Calculations on C₄N₅Se₃ (P-1, triclinic) with r²SCAN (remark: doubtful: it includes the strain energy of another functional's geometry) yield a formation energy of 0.48 eV/atom.
With HSE06, we obtain for CaZn (Pm-3m, cubic) a formation energy of -0.19 eV/atom.
With PET-OMAD-S (machine-learned potential), we obtain for Nb₁₅Ti (Pm-3m, cubic) a formation energy of 0.01 eV/atom.
With AM05, we obtain for Al4NP2Sb (P1) (remark: doubtful: it includes the strain energy of another functional's geometry) a formation energy of -0.35 eV/atom.
With HSE06, we obtain for HfMoNbS₆ (R3, rhombohedral) (remark: not the ground state; doubtful: it includes the strain energy of another functional's geometry) a formation energy of -1.13 eV/atom.
With PBEsol, we obtain for AlGa3P2As2 (Cm) a formation energy of -0.39 eV/atom.
With PBEsol, we obtain for Ga₂OY₆ (Fm-3m, cubic) a formation energy of -0.92 eV/atom.
With r²SCAN, we obtain for Hf₆RhRu (I4/mmm, tetragonal) a formation energy of -0.40 eV/atom.
With SOGGA, we obtain for Hf3ScGe4Sb4 (P-1) (remark: doubtful: it includes the strain energy of another functional's geometry) a formation energy of -0.61 eV/atom.
With r²SCAN, we obtain for Cu₆MoS₈Sn (F-43m, cubic) a formation energy of -0.52 eV/atom.
With RPA@r²SCAN, we obtain for Cr₄Mo₂Ti (R-3m, rhombohedral) a formation energy of -0.01 eV/atom.
Calculations on In3B4N4P3 (R3m) with MS-B86bl (remark: doubtful: it includes the strain energy of another functional's geometry) yield a formation energy of 0.25 eV/atom.
Calculations on HfIr6Sn (P4/mmm) with HSE06 (remark: doubtful: it includes the strain energy of another functional's geometry) yield a formation energy of -0.57 eV/atom.
With BEEF-vdW, we obtain for Ni₃Ti₄ (P6/mmm, hexagonal) a formation energy of -0.32 eV/atom.
With BEEF-vdW, we obtain for AgRh₅ (Cmmm, orthorhombic) a formation energy of 0.18 eV/atom.
With LDA, we obtain for AlCuZr (Imma, orthorhombic) (remark: doubtful: it includes the strain energy of another functional's geometry) a formation energy of -0.41 eV/atom.